DFT results

Q: What does ωB97M-V/C-PCM//B3LYP-D4 give for the aqueous cleavage of the Si-B bond of SiH2(OH)-BH3⁻ (a cluster model of boron-doped silicon) by acid hydrolysis with H3O⁺ (microsolvated by 3 additional H2O, c(etchant) = 1 mol/L, direct path without an adduct) (remark: this method missed its lab check; probably too high, as the hydronium must stay beside the bond)?
A: The ΔG of the reactant complex vs. separated reactants (25 °C) is 11.0 kJ mol⁻¹, the Gibbs free energy of the first transition state (H transfer) relative to the separated reactants at 25 °C is 53.4 kJ mol⁻¹, the Gibbs energy change on forming the intermediate (bond not yet broken) from the isolated reactants at 25 °C is -13.1 kJ mol⁻¹, the G(TS2) − G(separated reactants), Si–O forming, Si–B breaking, 25 °C is -5.8 kJ mol⁻¹ and the ΔG of the product complex vs. separated reactants (25 °C) is -70.0 kJ mol⁻¹.